DFT results

With PET-MAD-S 1.6 (machine-learned potential), we obtain for Ca1 La2 Zn1 (P4mm, No. 99) (remark: without LO-TO splitting) a highest zone-center phonon frequency of 152 cm-1.
With DFT (PBEsol), we obtain for Nb11Mo (Cmmm) (remark: without LO-TO splitting) a highest zone-center phonon frequency of 230 cm-1.
With PET-MAD-S 1.6 (machine-learned potential), we obtain for KLiBr2 (Cmcm) (remark: without LO-TO splitting) a highest zone-center phonon frequency of 356 cm-1.
Calculations on NaSrAs (F-43m) with DFT (PBEsol) (remark: without LO-TO splitting) yield a highest zone-center phonon frequency of 161 cm-1.
Calculations on O1 Sc2 Zr1 (Cmmm, No. 65) with DFT (PBEsol) (remark: without LO-TO splitting) yield a highest zone-center phonon frequency of 479 cm-1.
Calculations on Cu1 Ga1 Hf1 Pd1 (F-43m, No. 216) with DFT (PBEsol) (remark: without LO-TO splitting) yield a highest zone-center phonon frequency of 165 cm-1.
Calculations on Au2 Cu1 Ni1 Sn2 (Immm, No. 71) with SevenNet-l3i5 (machine-learned potential) (remark: without LO-TO splitting) yield a highest zone-center phonon frequency of 152 cm-1.
Calculations on Ni2 Rh1 Sc4 (R-3m, No. 166) with SevenNet-l3i5 (machine-learned potential) (remark: without LO-TO splitting) yield a highest zone-center phonon frequency of 236 cm-1.
With DFT (PBEsol), we obtain for Gd2 Ge2 O7 (C2/m, No. 12) (remark: without LO-TO splitting) a highest zone-center phonon frequency of 918 cm-1.
Calculations on Mo2 V2 W1 (R-3m, No. 166) with MACE-MPA-0 (machine-learned potential) (remark: without LO-TO splitting) yield a highest zone-center phonon frequency of 259 cm-1.
Calculations on Ag3 Cu2 (P4mm, No. 99) with PET-MAD-S 1.6 (machine-learned potential) (remark: without LO-TO splitting) yield a highest zone-center phonon frequency of 217 cm-1.
Calculations on Nb6 Pt1 V1 (I4/mmm, No. 139) with PET-OMAD-S (machine-learned potential) (remark: without LO-TO splitting) yield a highest zone-center phonon frequency of 228 cm-1.
Calculations on Mo2 Si6 W1 (Fmmm, No. 69) with DFT (PBEsol) (remark: without LO-TO splitting) yield a highest zone-center phonon frequency of 441 cm-1.
With DFT (PBEsol), we obtain for Cu6Zn5Al (Cmmm) (remark: without LO-TO splitting) a highest zone-center phonon frequency of 294 cm-1.
Calculations on Ga1 In1 Pd2 (P4/mmm, No. 123) with PET-MAD-S 1.6 (machine-learned potential) (remark: without LO-TO splitting) yield a highest zone-center phonon frequency of 183 cm-1.
Calculations on Al3 Ru2 Zn1 (P4/mmm, No. 123) with DFT (PBEsol) (remark: without LO-TO splitting) yield a highest zone-center phonon frequency of 428 cm-1.
Calculations on Ag2 Au1 Ga1 La4 (R-3m, No. 166) with DFT (PBEsol) (remark: without LO-TO splitting) yield a highest zone-center phonon frequency of 124 cm-1.
With DFT (PBEsol), we obtain for O6 Ta2 Zn1 (Imm2, No. 44) (remark: without LO-TO splitting) a highest zone-center phonon frequency of 920 cm-1.
Calculations on Au1 Ga1 Zr1 (Pnma, No. 62) with SevenNet-0 (machine-learned potential) (remark: doubtful: it relaxed to a cell whose proportions differ from the given one's by over 8%; without LO-TO splitting) yield a highest zone-center phonon frequency of 213 cm-1.
With DFT (PBEsol), we obtain for Au1 In3 Zr4 (P4/mmm, No. 123) (remark: without LO-TO splitting) a highest zone-center phonon frequency of 194 cm-1.
With PET-OMat-S (machine-learned potential), we obtain for Au1 In2 La3 Mg3 (P-62m, No. 189) (remark: without LO-TO splitting) a highest zone-center phonon frequency of 228 cm-1.
Calculations on Au1 Ba4 Sr1 (P2₁/m, No. 11) with DFT (PBEsol) (remark: without LO-TO splitting) yield a highest zone-center phonon frequency of 99 cm-1.
With PET-MAD-S 1.6 (machine-learned potential), we obtain for Bi1 Sc2 Se1 (R-3m, No. 166) (remark: without LO-TO splitting) a highest zone-center phonon frequency of 213 cm-1.
With DFT (PBEsol), we obtain for Bi2 Ca2 Cd1 (Cmc2₁, No. 36) (remark: without LO-TO splitting) a highest zone-center phonon frequency of 219 cm-1.